Simulation summary

Task: estimate the r2SCAN meta-GGA result for La3Re2O10 in C2/m.
Answer: E_f -2.87 eV atom⁻¹